DFT results

Calculations on LaPdAl3 (space group I4mm) with r2SCAN yield a density of 5.30 g/cm³, an energy above competing phases of -17 meV/atom, a cohesive energy of 4.51 eV/atom and a states at Fermi level of 0.47 per eV per atom. Calculations on N3 S2 Ti5 (space group R3̄m) with r2SCAN yield a density of 4.98 g/cm³, an energy above competing phases of 67 meV/atom, a cohesive energy of 6.13 eV/atom and a states at Fermi level of 0.31 per eV per atom. With r2SCAN, we obtain for TlGaO3 (space group P63/mmc) a density of 8.72 g/cm³, an energy above competing phases of 30 meV/atom and a cohesive energy of 4.09 eV/atom. Calculations on titanium monoxide (space group Pm3̄m) with r2SCAN+rVV10 yield a density of 4.79 g/cm³, an energy above competing phases of 157 meV/atom, a cohesive energy of 6.60 eV/atom and a states at Fermi level of 0.57 per eV per atom. When TiO (cubic, Fm-3m) is measured, the density is 4.95 g/cm³ (298 K) and the cohesive energy is 6.4335 eV per atom (0 K). Calculations on monoclinic magnesium tungstate with r2SCAN yield a density of 6.89 g/cm³, an energy above competing phases of -99 meV/atom and a cohesive energy of 6.16 eV/atom. Measurements on it find a density of 6.8 g/cm³ (monoclinic). With r2SCAN, we obtain for Y3CSb (space group Cmcm) a density of 5.62 g/cm³, an energy above competing phases of -19 meV/atom, a cohesive energy of 5.33 eV/atom and a states at Fermi level of 0.69 per eV per atom. With r2SCAN+rVV10, we obtain for Cl6 Cs2 In1 K1 (space group Fm3̄m) a density of 3.28 g/cm³, an energy above competing phases of -1 meV/atom and a cohesive energy of 3.36 eV/atom. With r2SCAN, we obtain for TcIr3PtBe3 (space group P4mm) a density of 15.85 g/cm³, an energy above competing phases of 16 meV/atom, a cohesive energy of 6.17 eV/atom and a states at Fermi level of 0.34 per eV per atom. Calculations on H1 I2 Sc1 (space group R3m) with r2SCAN+D4 yield a density of 5.18 g/cm³ and an energy above competing phases of 48 meV/atom. With r2SCAN+rVV10, we obtain for O6 Po1 Se2 (space group P3̄) a density of 5.44 g/cm³ and a cohesive energy of 3.66 eV/atom. Calculations on Al1 Ge1 Ni3 Zn1 (space group P6̄m2) (non-spin-polarized) with r2SCAN yield a density of 6.88 g/cm³, a cohesive energy of 4.13 eV/atom and a states at Fermi level of 0.372 per eV per atom. With r2SCAN, we obtain for Hf2 Os1 Tc1 (space group Fm3̄m) a density of 15.69 g/cm³, an energy above competing phases of -12 meV/atom, a cohesive energy of 7.45 eV/atom and a states at Fermi level of 0.71 per eV per atom. Calculations on Tc2O5F4 (space group P-1) with r2SCAN+rVV10 yield a density of 4.25 g/cm³, an energy above competing phases of -2 meV/atom and a cohesive energy of 4.60 eV/atom. Calculations on Ge5 Ru3 Y2 (space group Ibam) with r2SCAN yield a density of 8.00 g/cm³, an energy above competing phases of -38 meV/atom, a cohesive energy of 5.33 eV/atom and a states at Fermi level of 0.15 per eV per atom. Calculations on Be2PdS3 (space group Imm2) with r2SCAN yield a density of 3.82 g/cm³, an energy above competing phases of 236 meV/atom, a cohesive energy of 4.16 eV/atom and a states at Fermi level of 0.57 per eV per atom. Calculations on Hg2 Mg1 S4 Zn1 (space group Pmn2₁) with r2SCAN yield a density of 5.49 g/cm³, an energy above competing phases of 33 meV/atom and a cohesive energy of 2.74 eV/atom. Calculations on L12 YTl₃ with r2SCAN yield a density of 11.01 g/cm³, an energy above competing phases of -22 meV/atom, a cohesive energy of 2.89 eV/atom and a states at Fermi level of 0.49 per eV per atom. With r2SCAN, we obtain for C2 Nb2 Sc1 (space group R3̄m) a density of 6.24 g/cm³, a cohesive energy of 7.08 eV/atom and a states at Fermi level of 0.54 per eV per atom. With r2SCAN, we obtain for H1 N2 Ti3 (space group R3m) a density of 4.99 g/cm³, an energy above competing phases of -1 meV/atom, a cohesive energy of 5.85 eV/atom and a states at Fermi level of 0.26 per eV per atom. Calculations on beta-zirconium nitride iodide with r2SCAN+rVV10 yield a density of 6.10 g/cm³, an energy above competing phases of 13 meV/atom and a cohesive energy of 5.73 eV/atom. When ZrNI (FeOCl type, Pmmn) is measured, the density is 5.31 g/cm³ (X-ray density, X-ray powder diffraction). Calculations on YNiAsO (space group P4/nmm) with r2SCAN yield a density of 6.40 g/cm³, an energy above competing phases of 19 meV/atom, a cohesive energy of 5.64 eV/atom and a states at Fermi level of 0.37 per eV per atom. Calculations on Al4 Cr1 H5 O10 (space group Cm) with r2SCAN yield a density of 3.36 g/cm³, an energy above competing phases of 22 meV/atom and a cohesive energy of 5.26 eV/atom. With r2SCAN, we obtain for Ge1 O4 Pt1 (space group P2/m) a density of 9.08 g/cm³, an energy above competing phases of 41 meV/atom and a cohesive energy of 4.67 eV/atom. With r2SCAN, we obtain for CaTeF6 (space group P1) a density of 3.91 g/cm³, an energy above competing phases of 31 meV/atom and a cohesive energy of 4.16 eV/atom.